Crystal  Case  Method  Remark  Result
wurtzite ZnS doped with 4.17% Ca on the cation sites  0 GPa, Zn₄₆Ca₂S₄₈ quasirandom supercell, single configuration  HSE06 hybrid DFT  not checked against measurements  unit-cell dimension a 3.862 Å; c lattice parameter 6.307 Å
clean RuO₂(110) surface  ordered monolayer of the phosphonic acid C12H27O3P (R-PO(OH)2 → RPO3H* + H*, R = dodecyl, H* on a surface anion), molecules packed at 2.55 per nm², 1 to a cell  optB88-vdW on rev-vdW-DF2 geometries  not checked against measurements; r2SCAN+rVV10's magnetism here may be an artefact; without spin, though the layer may be magnetic  grafting energy per molecule from the vapour onto the ungrafted surface (favourable when negative) -4.87 eV
amorphous In-Ga oxide (In:Ga = 1:1)  O atom (neighbours Ga at 1.84 Å (which has 3 O), In at 2.15 Å (6 O), In at 2.16 Å (5 O); 2.44 Å from the defect) at an O vacancy holding one H (charge -1; as H on metal; the missing O was bonded to 2 In and 1 Ga; nearest metals Ga at 1.5 Å, In at 1.8 Å, In at 2.3 Å, Ga at 3.0 Å and Ga at 3.3 Å)  LAK on r2SCAN geometries  such values missed their lab check; a learned potential made the glass; it may ionize in a larger cell; metals trap two of the electrons, and in HSE06 such forms are almost never as stable as charge +1; the sign means little, as η is near 1  electric quadrupole coupling constant C_Q of the O-17 nucleus 4.10 MHz; quadrupolar asymmetry 0.92
reaction Co(EtCp)2* → Co(EtCp)* + (EtCp)* on Si-terminated CoSi2(111) precovered with 5.4 Cl per nm²  1.49 nm² surface supercell  harmonic transition-state theory on rev-vdW-DF2  this method missed its lab check on clean surfaces' barriers; includes a transfer of charge that depends on the cell, and is probably overstated; the saddle has no imaginary mode on a rigid slab; DFT didn't follow the whole path; the saddle is mainly another motion than the bond's breaking; may be too fast, as any rise to the separated fragments isn't counted  log10 kf(200 °C) in s⁻¹ -13.3; log10 kf(300 °C) in s⁻¹ -8.9; log10 kf(400 °C) in s⁻¹ -5.8
GaN  Ru_{Ga} center, charge 0, spin 1/2, about Cs symmetry, nucleus: Ga with 4 N at 1.94 to 1.96 Å, 3.11 Å from the atom with the most spin, mean of 2 alike  HSE06 hybrid DFT  the isotropic part lacks core polarization  smallest-magnitude principal value of the ⁶⁹Ga hyperfine tensor -9.48 MHz; intermediate-magnitude principal value of the ⁶⁹Ga hyperfine tensor -12.4 MHz; largest-magnitude principal value of the ⁶⁹Ga hyperfine tensor -13.6 MHz
wurtzite ZnO with Ca replacing Zn at the 180° domain wall on (213̄0)  stepped IDB* (a kink each 2½ cells), propagating through movement of those kinks, net defect charge 0, one defect in each 89 Å² of wall  r2SCAN+rVV10  not checked against measurements  Eb (wall step through the defect, easier direction) 0.364 eV; activation energy for the domain wall to step through the defect (harder direction) 0.370 eV; overall energy barrier for the domain wall to pass the defect, easier direction 0.611 eV; maximum cumulative energy rise as the domain wall passes the defect, harder direction 0.663 eV; activation energy for motion of an equal area of pristine domain wall 0.491 eV
amorphous gallium zinc oxide with an atomic Ga:Zn ratio of 1:5  13 O atoms (those within 4 Å of the defect) at interstitial H (charge -1; as H on metal; nearest metals Zn at 1.6 Å, Zn at 1.7 Å, Zn at 2.7 Å, Zn at 2.9 Å and Zn at 3.0 Å)  r2SCAN meta-GGA  not checked against measurements; a learned potential made the glass; usually not the lowest form at this charge; includes a lasting rearrangement of the glass; without the cell's charged background, about 0.2 eV higher per unit of positive charge  average defect-induced change in the initial-state O 1s binding energy of the same atoms -0.14 eV
free monolayer of h-BN  one impact of a neutral 5 eV H atom, incidence angle 0°, b = 0.71 Å from the top B and b = 0.73 Å from the top N, T_slab = 0 K, depth below the uppermost host atom, negative above  r2SCAN molecular dynamics  one trajectory, not a mean  substrate kinetic energy Ek at 14.2 fs 0.64 eV; substrate kinetic energy Ek at 16.7 fs 0.48 eV; substrate kinetic energy Ek at 19.1 fs 0.62 eV; substrate kinetic energy Ek at 60.9 fs 0.76 eV